Bi2 Se1 Te2 in R3m was studied in PBE+D3(BJ), where its frequency of the lowest Γ-point optical mode (negative values denote imaginary frequencies) equals 42.85 cm⁻¹.
Within MACE-MPA-0 (machine-learned potential), delafossite AgInO₂ is found to have an arithmetic mean of the Voigt and Reuss shear moduli of 32.59 GPa, a Hill Young's modulus EH of 87.89 GPa, an elastic stiffness constant C11 of 134.8 GPa, an elastic stiffness constant C12 of 53.69 GPa, an elastic stiffness constant C13 of 67.80 GPa and an elastic stiffness constant C33 of 268.0 GPa.
Au2 Bi4 Lu1 Y1 in P4mm was studied in PBE, where its frequency of the lowest Γ-point optical mode (negative values denote imaginary frequencies) equals 29.95 cm⁻¹.
Within PBE, Ni1 Pd5 Te6 in P3̄m1 (uniaxial [0001] strain of -1.5%) is found to have a volume per atom of 21.3 Å³/atom.
TiNb2TaO8 in Pm was studied in PBE, where its formation enthalpy equals -2.68 eV atom⁻¹.
Within WC, VN in P4/nmm (remark: doubtful: it includes the strain energy of another functional's geometry) is found to have an energy relative to the rock-salt phase of -13.74 meV per atom.
Within PBE, HfNbC2 in P4/mmm is found to have a bulk modulus of 270 GPa.
Within PBE0, ordered MoSe₀.₅Te₁.₅ in P3m1 (uniaxial [0001] strain of +1.6%) (remark: doubtful: the pseudopotential, basis or grid may have caused an error) is found to have a theoretical Eg (direct) of 1.990 eV.
Within PBE, ordered GeS₀.₅Te₀.₅ in Cm (uniaxial [100] strain of +1.2%) (remark: doubtful) is found to have a lattice parameter a of 7.621 Å.
Within MACE-MPA-0 (machine-learned potential), TaNbN2 in C2/m (at 3 GPa) is found to have a volume per atom of 11.2 Å³/atom.
MnFe3 in P4/mmm (-2% biaxial strain in the (110) plane) was studied in PBE, where its near-Fermi-level density of states (DOS, window half-width ≈ 0.2 eV) equals 1.091 states/eV per atom, its mean carrier speed at the Fermi energy equals 2.644 10⁵ m/s, its spin polarization around the Fermi energy equals 47.48 %, its maximum local spin moment equals 2.147 μ_B, its energy relative to the unstrained structure equals 6.878 meV per atom and its ⟨σ∥⟩ (tension positive) equals -4.819 GPa.
Within SevenNet-l3i5 (machine-learned potential), Al2 As2 Ga1 In1 Sb2 in Pm (under biaxial strain of +2.4% in the (001) plane) is found to have an energy relative to the unstrained structure of 8.420 meV per atom and a ⟨σ∥⟩ (tension positive) of 1.950 GPa.
Within PBEsol, Co3 Pd1 in C2/m (under biaxial strain of +0.75% in the (001) plane) is found to have a net spin moment of 1.36 μ_B/atom.
Hf1 Nb1 Si8 Ti2 in Amm2 (under biaxial strain of +4.5% in the (001) plane) was studied in PBEsol, where its longest center-to-vertex distance in the Hf coordination polyhedron equals 2.872 Å and its strain perpendicular to the (001) plane equals -3.306 %.
PdO8ICl in R3 was studied in r²SCAN+rVV10, where its formation enthalpy equals 0.03 eV atom⁻¹.
Within GW (G0W0 from PBEsol), rhombohedral BaTiO₃ (uniaxial [0001] strain of -1%) is found to have a theoretical Eg (direct) of 4.581 eV. Experiment gives unstrained BaTiO3 (tetragonal, P4mm) a smallest direct gap of 3.13 eV (single crystal, 298 K, from k^2 extrapolation, optical absorption edge).
Within PBEsol, Br1 Cs1 I2 Pb1 in P4/mmm (at p = 4 GPa) is found to have a lattice parameter a of 5.963 Å, a c-axis lattice parameter of 5.565 Å, a crystallographic density Dx of 5.654 g/cm^3, an average nearest-neighbor distance ⟨dNN⟩ of 3.121 Å, a shortest Pb nearest-neighbour distance of 2.782 Å and a longest center-to-vertex distance in the Pb coordination polyhedron of 2.982 Å.
Within PBE, Ag1 Al1 in P6̄m2 is found to have a near-Fermi-level density of states (DOS, window half-width ≈ 0.2 eV) of 0.256 states/eV per atom and a mean carrier speed at the Fermi energy of 10.02 10⁵ m/s.
HfTi7Si8 in Pmmm (+0.8% uniaxial strain along [010]) was studied in PBE, where its theoretical band gap Eg equals 0.00 eV.
Within PBE, Fe1 Mn3 Si4 in R3 (uniaxial [0001] strain of +2%) is found to have a volume per atom of 11.5 Å³/atom.
Within PBE, a nanosheet of Br1 N1 Zr1 is found to have a frequency of the lowest Γ-point optical mode (negative values denote imaginary frequencies) of 42.91 cm⁻¹.
zincblende InP in F4̄3m (uniaxial [110] strain of -3%) was studied in PBE, where its energy relative to the unstrained structure equals 6.562 meV per atom and its uniaxial stress (+ tensile, − compressive) equals -2.667 GPa.
Within MACE-MPA-0 (machine-learned potential), Al2 Ga1 In1 O6 in Cm (+1% equibiaxial strain in (001), other strain components zero) is found to have an energy relative to the unstrained structure of 2.147 meV per atom and a ⟨σ∥⟩ (tension positive) of 3.037 GPa.
Fe1 Mn6 Ni7 in P4/mmm (-4.5% equibiaxial strain in (001), other strain components zero) was studied in PW91, where its near-Fermi-level density of states (DOS, window half-width ≈ 0.4 eV) equals 0.831 states/eV per atom, its spin polarization around the Fermi energy equals -51.97 % and its maximum local spin moment equals 3.514 μ_B.